Calculated properties

When Ag3Ti [No. 225] is calculated with v2-sregTM, the optical reflectance for 589 nm light is 45.63 %, the refractive index at a wavelength of 589 nm is 2.864, the k (589 nm) is 2.478, the refractive index at a wavelength of 193 nm is 1.234 and the k (193 nm) is 1.948.
When C4Cl3CoO4Sn [R3] is calculated with PBEsol+DMFT, the largest long-lived d-shell local moment in the paramagnetic state is 0.033 Bohr magnetons and the instantaneous d-shell moment (maximum over sites) is 1.278 Bohr magnetons.
When Pb3Si13 [No. 160] (6 GPa) is calculated with r2SCAN meta-GGA, the calculated E_g is 0.00 eV.
When C6H10S6 [C2] (at 6 GPa) is calculated with rVV10, the electron effective mass is 1.46 m_e.
When TaTiBa2O6 [No. 225] (4.5 GPa) is calculated with r2SCAN meta-GGA, the volume per atom is 13.0 Å³/atom.
We ran rVV10 on C6H11NS5 [No. 1] (remark: without LO-TO splitting) and found that its maximum zone-center phonon frequency (no LO-TO splitting) is 3127 cm⁻¹.
We ran DFT (PBEsol) on In2O3 [No. 36] (-1.5% equibiaxial strain in (001)) and found that its strain energy is 2.672 meV atom⁻¹ and its ⟨σ_∥⟩ (tension positive) is -1.459 GPa.
When SnGe3O8 [C2/m] (-2% uniaxial strain along [100]) is calculated with GW (G0W0 from PBE), the calculated direct band gap is 3.269 eV.
When NiBiF5 [C2/c] (spins 90° spiral) is calculated with HSE06 hybrid DFT, the maximum atom-resolved spin moment is 1.794 Bohr magnetons and the ΔE with respect to the FM-start solution is -5.562 meV per Ni atom.
When ZrHf4C4 [No. 87] is calculated with DFT (PBEsol), the DOS within ~0.2 eV of E_F is 0.253 states/eV per atom.
When CuAu-type IrNb (-2.4% equibiaxial strain in (100)) is calculated with PET-MAD-S 1.6 (machine-learned potential), the strain energy is 20.55 meV atom⁻¹ and the ⟨σ_∥⟩ (tension positive) is -8.761 GPa.
We ran r2SCAN meta-GGA on ZnScInO4 [No. 160] (-1% equibiaxial strain in (0001)) and found that its calculated E_g is 2.30 eV.
When Ru2Co3 [No. 123] is calculated with vdW-DF-cx, the net magnetization is 0.56 μ_B/atom.
When Co3Si [No. 63] is calculated with r2SCAN meta-GGA, the net magnetization is 0.84 μ_B/atom.
When Ti2MnPt2CoAl2 [P-4m2] is calculated with DFT (PBEsol), the net magnetization is 0.13 μ_B/atom.
When ordered Ba0.5Sr0.5PbS2 [No. 10] is calculated with DFT-LDA, the volume per atom is 26.8 Å³/atom.
When Zn5Ag [No. 65] (uniaxially strained by -0.75% along [010]) is calculated with DFT (PBEsol), the DOS within ~0.2 eV of E_F is 0.293 states/eV per atom, the strain energy is 0.280 meV atom⁻¹ and the σ (uniaxial, tension positive) is -0.706 GPa.
We ran vdW-DF3-opt1 on Ga2CuPdCa [No. 119] (10 GPa) and found that its DOS within ~0.2 eV of E_F is 0.490 states/eV per atom.
When C10H14O4Pt [P-1] is calculated with r2SCAN+D3(BJ), the calculated E_g is 2.61 eV.
When Na2BrI [Imma] is calculated with HSEsol, the volume per atom is 29.2 Å³/atom.
We ran MACE-MPA-0 (machine-learned potential) on PuO [No. 166] (uniaxially strained by +2.4% along [1-100]) (remark: doubtful) and found that its strain energy is 4.196 meV atom⁻¹ and its σ (uniaxial, tension positive) is 3.732 GPa.
We ran DFT (PBEsol) on Cu2Ag3Ni2 [No. 12] and found that its DOS within ~0.2 eV of E_F is 0.508 states/eV per atom.
We ran DFT (PBEsol) on ordered HgBeS1.5Te0.5 [No. 99] and found that its volume per atom is 19.6 Å³/atom.
When Hg2SiTe4 [I-42m] is calculated with DFT (PBEsol), the elastic constant C13 is 22.10 GPa, the elastic constant C33 is 33.15 GPa, the elastic constant C44 is 19.66 GPa, the ν (Hill average) is 0.289, the longitudinal wave velocity of the polycrystalline aggregate is 2.516 km s⁻¹ and the speed of sound (shear waves, polycrystal) is 1.371 km s⁻¹.